DFT results

HSE06 with spin–orbit coupling run on AgInS2 (R-3m) finished: intrinsic carrier concentration at 600 K = 2.7e+16 cm⁻³, intrinsic carrier concentration at 900 K = 8.6e+17 cm⁻³
r²SCAN with spin–orbit coupling run on DyAsS (Pnma) (remark: The undoped crystal's own electrons and holes change the coefficient by 10 μV/K or more up to 10¹⁹ per cm³ at 300 K, up to 10¹⁹ at 600 K and up to 10²⁰ at 900 K, and the second set's often at heavier doping and lower temperature too. Those values, of which some even have their sign reversed, hang on the gap, and on giving electrons and holes the same relaxation time. r2SCAN usually makes a gap too narrow. In the DFT code and without spin-orbit coupling, HSE06 gives these bands a gap of 0.03 eV) finished: intrinsic carrier concentration at 300 K = 3.2e+18 cm⁻³, intrinsic carrier concentration at 600 K = 1.5e+19 cm⁻³, intrinsic carrier concentration at 900 K = 3.2e+19 cm⁻³